Computed values

- ordered Sc2Al0.25In0.75Se (space group R-3m, rhombohedral): PBEsol mean atomic volume 21 Å3/atom
- FePd2Ni6 (space group C2/m, monoclinic): r2SCAN mean atomic volume 12 Å3/atom